The removal of one surface atom as SiCl4(g) on α-cristobalite SiO2(101) surface, reconstructed and NH2-decorated, after 4.9 HCl/nm² have adsorbed (1.63 nm² cell) was studied in rev-vdW-DF2//r2SCAN+rVV10 (remark: not checked against measurements; an upper bound; the surface is metastable, as it has a lower form), where its removal energy at the easiest site found, with any ligands taken from the surface equals 6.26 eV.
Within r2SCAN on HSE06 geometries, a Ca_Al-F_O pair in alpha-Al2O3 (charge +1, spin 1/2, about C1 symmetry, nucleus: Al with 6 O at 1.80 to 2.03 Å, 2.0 Å from the atom with the most spin) (remark: the isotropic part lacks core polarization) is found to have an isotropic hyperfine parameter a for ²⁷Al of -12.4 MHz and an axial part b of the aluminum-27 hyperfine interaction (A∥ = A_iso + 2b) of -0.53 MHz.
A surface Hf atom (bonded to 4 O, and to Cl of the adsorbate; 0.9 Å below the adsorbate-free surface's top heavy atom) beside intact adsorbed SiMe3Cl on pristine (001) facet of m-HfO2 (coverage 0.95 per nm²) was studied in HSE06 ΔSCF on r2SCAN+rVV10 geometries (remark: its lab check passed, but had no case like this; the surface is metastable, as it has a lower form; its calibration, in a metal, may not carry over; at best metastable, as a reacted form is lower; a bond of the surface opens; less sure for a transition metal in a compound), where its Hf 4f7/2 core ionization energy (relative to the vacuum level of the surface with no adsorbate, calibrated using one experimental peak) equals 22.38 eV.
Within ωB97M-V//PBE0-D3(BJ), the gas-phase reaction TaCl5(NCMe) → TaCl5 + MeCN (NCMe: acetonitrile) (remark: not checked against measurements) is found to have a reaction free energy at 500 K and 1 bar of 5 kJ mol⁻¹ and a reaction free energy at 700 K and 1 bar of -25 kJ mol⁻¹.